Computed values

r2SCAN on PBEsol geometries run on ruthenium aluminide (space group Pm-3m), rhenium atoms randomly occupying aluminum lattice sites, c = 2.8/100 per lattice site, or 6% relative to Al sites only finished: electronic density of states at the Fermi energy, N(EF) = 0.69 states/(eV atom)
DFT-r2SCAN run on non-crystalline In–Ga–Zn oxide with [In]:[Ga]:[Zn] = 5:1:3, O atom (neighbours Zn at 1.88 Å (which has 4 O), In at 2.05 Å (5 O), In at 2.09 Å (6 O); 3.1 Å from the defect) at interstitial H (charge -1; as H on metal; nearest metals In at 1.8 Å, In at 2.0 Å, Zn at 2.5 Å, Zn at 2.7 Å and In at 2.9 Å) (remark: such values missed their lab check; a learned potential made the glass; usually not the lowest form at this charge) finished: C_Q (e²qQ/h) of ¹⁷O = 4.22 MHz, asymmetry parameter of the nuclear quadrupole interaction = 0.50
optB86b-vdW on r2SCAN geometries run on diniobium nitride (space group P-31m), Ga impurity, chemical-potential range limited by precipitation of the pure elements or by vacancies forming spontaneously, without other compounds as competing phases (remark: not checked against measurements) finished: Nb-rich equilibrium activation enthalpy of interstitial diffusion, with its most stable site as the zero of energy = 3.68 eV, N-rich equilibrium activation enthalpy of interstitial diffusion, with its most stable site as the zero of energy = 5.26 eV
rev-vdW-DF2//r2SCAN+rVV10 run on initially adsorbate-free p(2×2) buckled-dimer Si0.5Ge0.5(100), bearing 8.2 adsorbed Br atoms per nm², periodic surface cell, 1.23 nm² in area (remark: a rebuilt layer, which a real surface needn't reach; one random arrangement of the alloy; r2SCAN+rVV10 missed its lab check on level shifts) finished: vacuum-level shift ΔE_vac from the unmodified surface, with the slab-interior potential as reference = 0.33 eV
DFT-PBEsol run on Si interface diffusion at the Mo(110) ∥ TaN(0001) CSL interface (WC-type TaN, Ta termination), 15:14 supercell match, relative rotation 0.4°, with the strain (1.4% and -0.7%) applied to TaN (remark: the same calculation in r2SCAN missed its lab check; an idealized interface; may depend on the cell's width) finished: Si interstitial/interstitialcy migration energy, [-111] direction = 2.80 eV
B3LYP-D4/C-PCM run on first transition state in the aqueous cleavage of the Si-H bond of SiH-H on an edge of a ten-atom cage cut from silicon and capped with H, as on a (100) face (a cluster model of silicon) by HF2⁻ with NH4⁺, 3 further explicit waters, etchant at 1 mol/L, its parts already together, associative path; at this point: Si-F forms and 2 H transfers finished: silicon–hydrogen separation along the bond to the leaving group = 1.485 Å, magnitude of the imaginary vibrational frequency = 167 cm-1, silicon–fluorine separation along the forming bond = 2.166 Å, angle θ between the incipient bond and the bond to the leaving group (LG) = 82 degrees
rev-vdW-DF2 run on reaction Ru(CH3)Cp(CO)2* → Ru(cyclo[CCHCHCHCH])(CH3)(CO)2* + H* on Ru(0001) precovered with 1.9 (Cp) per nm², slab area 1.59 × 10⁻¹⁴ cm² per cell (remark: this method missed its lab check on clean surfaces' barriers; the clean surface's value is doubtful) finished: change in transition-state energy from the clean surface, with both energies relative to the gas = 0.06 eV
r2SCAN on HSE06 geometries run on monoclinic hafnium oxide (space group P21/c), W-Sn pair (W_Hf–Sn_Hf), charge +1, spin 1/2, about C1 symmetry, nucleus: Sn with 6 O at 2.02 to 2.17 Å, part of the defect, 3.65 Å from the atom with the most spin finished: integrated spin magnetization in the atom's Voronoi volume = 0.002 electrons